Computed values

compound	symmetry	system	method	position of the highest filled 4f level by r2SCAN+U [eV]
PbYb2H2	I4/mmm	U: 5, valence: 2	r2SCAN+U, with Yb²⁺ and U = 5 eV	-0.4